- ZrTiTe4 (P2/m), neutral Te vacancy (next to 2 Ti and 1 Zr), 24-atom cell, from the pure elements: HSE06+D3(BJ) (remark: doubtful: it includes the strain energy of another functional's geometry) E_form 2.8 eV
- InGa5P4As2 (Cm), neutral Ga vacancy (site 3 of 5), 36-atom host supercell: DFT-r2SCAN total magnetic moment per cell 1.074 μ_B, max. atomic spin moment ms 0.257 μ_B
- Sn2SbSe4 (Fdd2), (100) surface plane, thickness t = 10.4 Å: DFT-HSE06 theoretical E_gap 0.0 eV
- La2YLuO6 (R3): SCAN mh* (harmonic average over directions) 1.571 m₀
- AgCuAl4 (P3m1), neutral Ag on the Al site (site 4 of 4), 24-atom host supercell: DFT-r2SCAN mean radial shift ⟨Δr⟩ of the defect's first neighbours (negative if inward) 0.013 angstrom, largest displacement of a host atom 0.036 angstrom
- MgNi4Ag4 (I4/mmm): SevenNet-l3i5 (machine-learned potential) formation energy per atom 0.1 eV/atom
- NbPtNi4 (F-43m): DFT-PBEsol average volume per atom 12 Å³ per atom
- TiHg, thin film exposing the (101) face, ca. 14 Å thick, outermost mercury exchanged for cadmium: DFT-PBEsol (remark: doubtful) WF 4.4 eV
- α-Ga2O3 (R-3c), Be atom occupying a Ga lattice site, site fraction 1/16: EV93 theoretical max. energy gap near EF 3.234 eV, theoretical electronic gap between occupied and empty levels 0.000 eV [experiment: undoped Ga2O3 (α, corundum, R-3c): band gap 5.1 eV]
- Mo2RhNi (Pmmm): PET-OMat-S (machine-learned potential) formation energy per atom -0.1 eV/atom
- LaY2Fe4Ni5 (C2): DFT-PBEsol formation energy per atom -0.2 eV/atom
- Ba8Ir4Al3Ga (R3m): DFT-HSE06 theoretical E_gap 0.0 eV
- LaH2Cl (R-3m), 2D sheet, 1 ML: rVV10 average electron effective mass 1.99 m₀
- Sr2ZnNAs (P21/m): DFT-PBEsol average electron effective mass 0.64 m₀
- TiRh2Al (I4/mmm), (100) surface plane, thickness t = 8.2 Å: mBEEF WF 4.5 eV
- Cu4Rh2Ti5Al (I4mm): MACE-MPA-0 (machine-learned potential) G_VRH 37.10 GPa, Young's modulus E in the Hill approximation 102.3 GPa, frequency of the highest optical mode at Γ in the computed cell 284.6 cm^-1, ν_VRH 0.379, longitudinal wave velocity of the polycrystalline aggregate 5.226 km/s, S-wave velocity of the polycrystalline material 2.310 km/s
- ScPtSn (P-62m): MS2 formation energy per atom -1.1 eV/atom
- Rh2NiAl (P4/mmm), neutral Ni on the Al site, pure-element reservoirs, 32-atom supercell: DFT-PBEsol E_form 2.9 eV
- Ca2Sn2AsP (P4mm): OFR2 (remark: doubtful: it includes the strain energy of another functional's geometry) formation energy per atom -0.8 eV/atom
- Cu2O3 (Fdd2): DFT (LDA) (remark: doubtful: it includes the strain energy of another functional's geometry) formation energy per atom -0.7 eV/atom
- Al2GeSe (I-42d): PBE0 theoretical max. energy gap near EF 2.478 eV, theoretical electronic gap between occupied and empty levels 2.478 eV
- Hf3Zr3P2As2 (Cm): DFT-r2SCAN average volume per atom 20 Å³ per atom
- CsCdTlCl6 (P312), (11-20) surface plane, thickness t = 10.2 Å: DFT-HSE06 theoretical lowest direct band-gap energy E_dir 3.398 eV
- RbH2OF (Pnma), Br substituting for F, 1 in 8: r²SCAN+D3(BJ)-ATM substitution energy E_sub 2.5 eV
- MgLaY, (100) film, about 8 Å thick, with In for the outermost Mg: DFT-r2SCAN WF 3.3 eV
- W2NiP3 (C2/m), (100) surface plane, thickness t = 12.1 Å: DFT-PBEsol surface formation energy 2.1 J m-2
- TiRuPtAl (P4mm), Mn atom occupying a Ti lattice site, site fraction 1/8: DFT-PBEsol electronic density of states near the Fermi level (within about 0.4 eV) 0.466 states/eV per atom, near-EF spin polarization -0.37 %, total magnetic moment per cell 4.858 μ_B, max. atomic spin moment ms 3.748 μ_B
- CdZn6Se7 (R3m), neutral Cd on the Zn site (site 3 of 6), 42-atom host supercell: HISS theoretical max. energy gap near EF 2.372 eV, theoretical electronic gap between occupied and empty levels 2.372 eV
- Sc2Zr2O7 (C2/m), (110) surface plane, thickness t = 5.3 Å: DFT-HSE06 mean NN distance 1.972 angstrom, film thickness t from the outermost nuclear positions 4.316 angstrom, minimum atomic pair distance r_min 1.928 angstrom
- Co5PdHfGe4 (Amm2): DFT-HSE06 electronic density of states near the Fermi level (within about 0.4 eV) 0.390 states/eV per atom, Co6HfGe4–Pd6HfGe4 mixing energy (P-6m2 endmembers as reference) 44.97 meV per atom
- Hg3AsS4Br (P63mc), In atom occupying a Hg lattice site, site fraction 1/12: PBEsol+D3(BJ) (remark: doubtful: it includes the strain energy of another functional's geometry) substitution energy E_sub -0.1 eV
- lithium niobite (LiNbO2), Pb atom occupying a Nb lattice site, site fraction 1/8: DFT-PBEsol (remark: doubtful: the moment doesn't fit the electron count, so bands are partly filled on this k-mesh) theoretical max. energy gap near EF 0.444 eV, theoretical electronic gap between occupied and empty levels 0.000 eV